Formula & Symmetry & System & Method & Result \\
\hline
Ge5Si3 & P3m1 & +1% strain along [11-20], no Poisson relaxation & GGA-PBE & mean distance to the nearest neighbour 2.428 Å; shortest distance from Si to its first shell of neighbours 2.361 Å; longest distance from Si to its first shell of neighbours 2.454 Å \\
La2Mn2I & P-6m2 & +1.5% shear deformation between [1-100] and [0001] & GGA-PBEsol & mean distance to the nearest neighbour 2.795 Å; shortest distance from I to its first shell of neighbours 3.385 Å; longest distance from I to its first shell of neighbours 3.444 Å \\
GePb3C3Sn & Pm & +2% (100) biaxial strain, out-of-plane dimension fixed & GGA-PBEsol & mean distance to the nearest neighbour 2.328 Å; shortest distance from Pb to its first shell of neighbours 2.273 Å; longest distance from Pb to its first shell of neighbours 2.607 Å \\
Ba2CuTeO6 & I4/m & on the lattice of Sr2CuTeO6 & GGA-PBEsol & mean distance to the nearest neighbour 2.071 Å; mean distance from the Ba site to its 8 nearest neighbours 2.733 Å \\
SnPt4Se10 & - & sheet, +3% biaxial strain in its plane & GGA-PBEsol & mean distance to the nearest neighbour 2.530 Å; height between the outermost atoms 2.900 Å; shortest distance from Se to its first shell of neighbours 2.507 Å; longest distance from Se to its first shell of neighbours 2.747 Å \\
Mg7V & I4/mmm & +2.4% (110) biaxial strain, out-of-plane dimension fixed & GGA-PBE & mean distance to the nearest neighbour 3.147 Å; shortest distance from Mg to its first shell of neighbours 3.147 Å; longest distance from Mg to its first shell of neighbours 3.185 Å \\
Pb3Ge5 & Pm & on the lattice of Sn3Ge5 & r²SCAN & mean distance to the nearest neighbour 2.703 Å; mean distance from the Pb site to its 4 nearest neighbours 2.938 Å \\
BaZnAsF & P4/nmm & keeping the BaCdAsF lattice & r²SCAN & mean distance to the nearest neighbour 2.665 Å; mean distance from the Zn site to its 8 nearest neighbours 2.886 Å \\
YInN2 & R-3m & keeping the ScInN2 lattice & GGA-PBE & mean distance to the nearest neighbour 2.300 Å; mean distance from the Y site to its 6 nearest neighbours 2.325 Å \\
ZrGeSi2O8 & C2 & -4.5% biaxial strain in the (100) plane, other dimensions held & GGA-PBEsol & mean distance to the nearest neighbour 1.674 Å; shortest distance from Zr to its first shell of neighbours 1.941 Å; longest distance from Zr to its first shell of neighbours 1.950 Å \\
NaSb & P4/mmm & keeping the NaBi lattice & GGA-PBEsol & mean distance to the nearest neighbour 3.364 Å; mean distance from the Sb site to its 12 nearest neighbours 3.397 Å \\
CoPdNiSi6 & Imm2 & +1.6% strain along [010], no Poisson relaxation & r²SCAN & mean distance to the nearest neighbour 2.338 Å; shortest distance from Ni to its first shell of neighbours 2.343 Å; longest distance from Ni to its first shell of neighbours 2.366 Å \\
YLaSiGeO7 & P1 & +3.6% (010) biaxial strain, out-of-plane dimension fixed & GGA-PBEsol & mean distance to the nearest neighbour 1.822 Å; shortest distance from La to its first shell of neighbours 2.405 Å; longest distance from La to its first shell of neighbours 2.615 Å \\
sodium bismuth sulfide (NaBiS2) & I4_1/amd & +2% (001) biaxial strain, out-of-plane dimension fixed & GGA-PBEsol & mean distance to the nearest neighbour 2.813 Å; shortest distance from Bi to its first shell of neighbours 2.794 Å; longest distance from Bi to its first shell of neighbours 2.869 Å \\
chalcopyrite copper gallium telluride & - & keeping the CuAlTe2 lattice & GGA-PBE & mean distance to the nearest neighbour 2.615 Å; mean distance from the Ga site to its 4 nearest neighbours 2.680 Å \\
NbWS4 & P-6m2 & +1.5% (0001) biaxial strain, out-of-plane dimension fixed & PBE+D3(BJ) & mean distance to the nearest neighbour 2.446 Å; shortest distance from Nb to its first shell of neighbours 2.459 Å; longest distance from Nb to its first shell of neighbours 2.459 Å \\
AuSn2 & Fm-3m & keeping the AuAl2 lattice & GGA-PBEsol & mean distance to the nearest neighbour 2.603 Å; mean distance from the Sn site to its 4 nearest neighbours 2.603 Å \\
CoPd3Si4 & Pm & on the lattice of CoNi3Si4 & GGA-PBE & mean distance to the nearest neighbour 2.273 Å; mean distance from the Pd site to its 10 nearest neighbours 2.515 Å \\
PbCdS2 & P-6m2 & on the lattice of PbCdSe2 & r2SCAN+rVV10 & mean distance to the nearest neighbour 2.617 Å; mean distance from the S site to its first shell of neighbours 2.661 Å \\
Zn2GaIn3O8 & R-3m & +2.4% (0001) biaxial strain, out-of-plane dimension fixed & r²SCAN & mean distance to the nearest neighbour 2.069 Å; shortest distance from Zn to its first shell of neighbours 1.982 Å; longest distance from Zn to its first shell of neighbours 2.102 Å \\
TaNb5N6 & Pmm2 & +1% (100) biaxial strain, out-of-plane dimension fixed & GGA-PBEsol & mean distance to the nearest neighbour 2.225 Å; shortest distance from Ta to its first shell of neighbours 2.223 Å; longest distance from Ta to its first shell of neighbours 2.223 Å \\
EuYRu4Al6 & P6/mmm & +0.75% shear deformation between [1-100] and [0001] & GGA-PBEsol & mean distance to the nearest neighbour 2.633 Å; shortest distance from Eu to its first shell of neighbours 3.131 Å; longest distance from Eu to its first shell of neighbours 3.383 Å \\
LaYV2O8 & I-4m2 & +2.25% shear deformation between [110] and [001] & GGA-PBEsol & mean distance to the nearest neighbour 1.821 Å; shortest distance from O to its first shell of neighbours 1.707 Å; longest distance from O to its first shell of neighbours 1.719 Å \\
In2NAs & R3m & -3% (0001) biaxial strain, out-of-plane dimension fixed & GGA-PBE & mean distance to the nearest neighbour 2.287 Å; shortest distance from N to its first shell of neighbours 2.166 Å; longest distance from N to its first shell of neighbours 2.273 Å \\